Task: estimate the transition-state theory on r²SCAN+rVV10 result for the reaction RuO4 → RuO4* (in which the surface's Si-N bond parts) at a full inhibitor layer of trichloro(propyl)silane (bound by Si(nPr)Cl3 + H* → SiC3H7Cl2* + HCl; 2.6 per nm²), less one molecule per cell, on amorphous Si3N4 with 4.3 NH2 and 4.3 NH per nm² (1.16 nm² cell, gas at 10 Pa) (remark: not checked against measurements; a structure isn't fully relaxed; from a constrained structure, not a true saddle; its edge-sharing tetrahedra may be unusually reactive; its electronic state is in doubt; one patch of a glass that a learned potential made; the slab has a lower form; with estimated vibrations).
Answer: log10 of the prefactor of the reaction from the adsorbed state in s⁻¹ at 250 °C 12.3 and log10 of the forward rate constant from the adsorbed state (s⁻¹) at 250 °C -22.3

Task: estimate the transition-state theory on r²SCAN+rVV10 result for the reaction Ru(tmm)(CO)3 → Ru(tmm)(CO)2* + CO* (Ru(tmm)(CO)3 = tricarbonyl(trimethylenemethane)ruthenium) on bare (0001) face of cobalt (lateral cell area 0.84 nm², under 10 Pa of gas) (remark: this method missed its lab check on sticking probabilities; the adsorbed molecule has a nearly broken bond).
Answer: log10 of the prefactor of the reaction from the adsorbed state in s⁻¹ at 250 °C 13.5 and log10 of the forward rate constant from the adsorbed state (s⁻¹) at 250 °C 10.5

Task: estimate the transition-state theory on r²SCAN+rVV10 result for the reaction [C4H9O3P]H* + Hf(MeCp)2Me(OMe) → [C4H9O3P]Hf(MeCp)2(OMe)* + CH4 (Hf(MeCp)2Me(OMe) = methoxo(methyl)bis(methylcyclopentadienyl)hafnium) at a full inhibitor layer of butylphosphonic acid (bound by BuPO3H2 → PC4H10O3* + ½ H2; 5.4 per nm²) on bare (111) face of copper (lateral cell area 1.48 nm², under 10 Pa of gas) (remark: not checked against measurements; from a constrained structure, not a true saddle; with estimated vibrations).
Answer: log10 of the prefactor of the reaction from the adsorbed state in s⁻¹ at 250 °C 12.7 and log10 of the forward rate constant from the adsorbed state (s⁻¹) at 250 °C -35.2

Q: What does transition-state theory on r²SCAN+rVV10 give for the reaction Ru(EtCp)(dmpd) → Ru(dmpd)* + EtCp* (Ru(EtCp)(dmpd) = (2,4-dimethylpentadienyl)(ethylcyclopentadienyl)ruthenium) at a full inhibitor layer of butylphosphonic acid (bound by BuPO3H2 → PC4H10O3* + ½ H2; 5.6 per nm²), less one molecule per cell, on bare TiN(100) slab (lateral cell area 1.78 nm², under 10 Pa of gas) (remark: not checked against measurements; a surface atom is drawn up, over an unknown barrier; from a constrained structure, not a true saddle; its electronic state is in doubt; the top may be a constrained point on the way into the layer; with estimated vibrations)?
A: The log10 of the prefactor of the reaction from the adsorbed state in s⁻¹ at 250 °C is 13.6 and the log10 of the forward rate constant from the adsorbed state (s⁻¹) at 250 °C is -65.8.

Task: estimate the transition-state theory on r²SCAN+rVV10 result for the reaction Ru(tmm)(CO)3 → Ru(tmm)(CO)2* + CO (Ru(tmm)(CO)3 = tricarbonyl(trimethylenemethane)ruthenium) at a full inhibitor layer of acetic acid (bound by AcOH + OH* → C2H3O2* + H2O; 5.6 per nm²), less one molecule per cell, on Cu2O(100) with 5.6 bridging OH/nm² (model of native copper oxide) (lateral cell area 1.43 nm², under 10 Pa of gas) (remark: not checked against measurements; with estimated vibrations).
Answer: log10 of the prefactor of the reaction from the adsorbed state in s⁻¹ at 250 °C 12.4 and log10 of the forward rate constant from the adsorbed state (s⁻¹) at 250 °C -8.4

Task: estimate the transition-state theory on r²SCAN+rVV10 result for the reaction [C4H7O]* + Hf(NMe2)4 → NMe2* + [C4H7O]Hf(NMe2)3* (Hf(NMe2)4 = tetrakis(dimethylamido)hafnium) at a full inhibitor layer of butanal (bound by butanal → C4H7O* + ½ H2; 5.9 per nm²) on bare (110) face of molybdenum (lateral cell area 1.54 nm², under 10 Pa of gas) (remark: not checked against measurements; from a constrained structure, not a true saddle; with estimated vibrations).
Answer: log10 of the prefactor of the reaction from the adsorbed state in s⁻¹ at 250 °C 9.1 and log10 of the forward rate constant from the adsorbed state (s⁻¹) at 250 °C -46.1

Task: estimate the transition-state theory on r²SCAN+rVV10 result for the reaction [C6H17N2Si]* + Hf(NEtMe)4 → NEtMe* + [C6H17N2Si]Hf(NEtMe)3* (Hf(NEtMe)4 = tetrakis(ethylmethylamido)hafnium) at a full inhibitor layer of bis(dimethylamino)dimethylsilane (bound by SiMe2(NMe2)2 → SiC6H17N2* + ½ H2; 1.9 per nm²), less one molecule per cell, on bare (0001) face of ruthenium (lateral cell area 1.57 nm², under 10 Pa of gas) (remark: not checked against measurements; from a constrained structure, not a true saddle; with estimated vibrations).
Answer: log10 of the prefactor of the reaction from the adsorbed state in s⁻¹ at 250 °C 9.7 and log10 of the forward rate constant from the adsorbed state (s⁻¹) at 250 °C -15.4

Q: What does transition-state theory on r²SCAN+rVV10 give for the reaction Mo(CO)5* + H2 → Mo(CO)4(H2)* + CO on amorphous SiO2 with 4.1 OH per nm², carrying the product of Mo(CO)6 → Mo(CO)5* + CO (1.45 nm² cell, gas at 10 Pa) (remark: not checked against measurements; a higher saddle may lie on the way; an unconfirmed saddle; from a constrained structure, not a true saddle; one patch of a glass that a learned potential made; the slab has a lower form)?
A: The log10 of the prefactor of the reaction from the adsorbed state in s⁻¹ at 250 °C is 10.1 and the log10 of the forward rate constant from the adsorbed state (s⁻¹) at 250 °C is -1.1.

Q: What does transition-state theory on r²SCAN+rVV10 give for the reaction [C6H5N]H* + Hf(NMe2)4 → [C6H5N]Hf(NMe2)3* + HNMe2 (Hf(NMe2)4 = tetrakis(dimethylamido)hafnium) at a full inhibitor layer of aniline (bound by aniline + OH* → C6H6N* + H2O; 4.2 per nm²), less one molecule per cell, on a-HfO2 with an OH site density of 6.7 sites/nm² (lateral cell area 1.19 nm², under 10 Pa of gas) (remark: not checked against measurements; one patch of a glass that a learned potential made; with estimated vibrations)?
A: The log10 of the prefactor of the reaction from the adsorbed state in s⁻¹ at 250 °C is 9.2 and the log10 of the forward rate constant from the adsorbed state (s⁻¹) at 250 °C is -3.1.

Q: What does transition-state theory on r²SCAN+rVV10 give for the reaction [C4H12NSi]* + HfCp(NMe2)3 → NMe2* + [C4H12NSi]Hf(C5H5)(NMe2)2* (HfCp(NMe2)3 = (cyclopentadienyl)tris(dimethylamido)hafnium) at a full inhibitor layer of bis(dimethylamino)dimethylsilane (bound by SiMe2(NMe2)2 → SiC4H12N* + C2H6N*; 1.3 per nm²) on bare W(110) (1.48 nm² cell, gas at 10 Pa) (remark: not checked against measurements; from a constrained structure, not a true saddle; with estimated vibrations)?
A: The log10 of the prefactor of the reaction from the adsorbed state in s⁻¹ at 250 °C is 8.2 and the log10 of the forward rate constant from the adsorbed state (s⁻¹) at 250 °C is -28.3.

Q: What does transition-state theory on r²SCAN+rVV10 give for the reaction MoCl5 → MoCl4* + Cl* at a full inhibitor layer of acetylacetone (enol) (bound by Hacac + OH* → C5H7O2* + H2O; 2.0 per nm²) on a-TiO2 with an OH site density of 4.1 sites/nm² (lateral cell area 1.46 nm², under 10 Pa of gas) (remark: not checked against measurements; from a constrained structure, not a true saddle; one patch of a glass that a learned potential made; the top may be a constrained point on the way into the layer; with estimated vibrations)?
A: The log10 of the prefactor of the reaction from the adsorbed state in s⁻¹ at 400 °C is 11.9 and the log10 of the forward rate constant from the adsorbed state (s⁻¹) at 400 °C is 11.8.

Task: estimate the transition-state theory on r²SCAN+rVV10 result for the reaction [C2H3O2]* + MoCl5 → Cl* + [C2H3O2]MoCl4* at a full inhibitor layer of acetic acid (bound by AcOH + OH* → C2H3O2* + H2O; 4.5 per nm²) on hydroxylated monoclinic ZrO2(-111), with 4.5 bridging OH per nm² (1.33 nm² cell, gas at 10 Pa) (remark: not checked against measurements; an unconfirmed saddle; other bonds change too; with estimated vibrations).
Answer: log10 of the prefactor of the reaction from the adsorbed state in s⁻¹ at 400 °C 10.6 and log10 of the forward rate constant from the adsorbed state (s⁻¹) at 400 °C 6.3

Q: What does transition-state theory on r²SCAN+rVV10 give for the reaction Mo(cht)(CO)3 → Mo(cht)(CO)2* + CO (Mo(cht)(CO)3 = tricarbonyl(cycloheptatriene)molybdenum) at a full inhibitor layer of ethanol (bound by EtOH + OH* → C2H5O* + H2O; 5.4 per nm²), less one molecule per cell, on amorphous Al2O3 with 7.2 OH per nm² (1.11 nm² cell, gas at 10 Pa) (remark: not checked against measurements; from a constrained structure, not a true saddle; one patch of a glass that a learned potential made; the slab has a lower form; with estimated vibrations)?
A: The log10 of the prefactor of the reaction from the adsorbed state in s⁻¹ at 250 °C is 13.1 and the log10 of the forward rate constant from the adsorbed state (s⁻¹) at 250 °C is -19.2.

Task: estimate the transition-state theory on r²SCAN+rVV10 result for the reaction RuCp2 → Ru(C5H5)* + C5H5* (RuCp2 = bis(cyclopentadienyl)ruthenium) on native oxide of Co metal (wurtzite CoO(0001) model, 5.7 bridging OH groups per nm²) (lateral cell area 1.40 nm², under 10 Pa of gas) (remark: this method missed its lab check on sticking probabilities; a lower path may exist; the saddle covers only part of the step; with estimated vibrations).
Answer: log10 of the prefactor of the reaction from the adsorbed state in s⁻¹ at 250 °C 12.4 and log10 of the forward rate constant from the adsorbed state (s⁻¹) at 250 °C -8.8

Task: estimate the transition-state theory on r²SCAN+rVV10 result for the reaction HfCp2Me2 → Hf(C5H5)2Me* + Me* (HfCp2Me2 = bis(cyclopentadienyl)dimethylhafnium) on bare (111) face of platinum (lateral cell area 1.07 nm², under 10 Pa of gas) (remark: this method missed its lab check on sticking probabilities; a lower path may exist; a lower, reacted state exists; its electronic state is in doubt; with estimated vibrations).
Answer: log10 of the prefactor of the reaction from the adsorbed state in s⁻¹ at 250 °C 13.1 and log10 of the forward rate constant from the adsorbed state (s⁻¹) at 250 °C 11.6

Q: What does transition-state theory on r²SCAN+rVV10 give for the reaction [C2H5O]* + MoO2Cl2 → Cl* + [C2H5O]MoO2Cl at a full inhibitor layer of ethanol (bound by EtOH + OH* → C2H5O* + H2O; 3.4 per nm²) on amorphous WO3, OH coverage 4.1 nm⁻² (native WOx model) (lateral cell area 1.46 nm², under 10 Pa of gas) (remark: not checked against measurements; from a constrained structure, not a true saddle; one patch of a glass that a learned potential made; the products lie above the transition state; with estimated vibrations)?
A: The log10 of the prefactor of the reaction from the adsorbed state in s⁻¹ at 400 °C is 13.2 and the log10 of the forward rate constant from the adsorbed state (s⁻¹) at 400 °C is -2.8.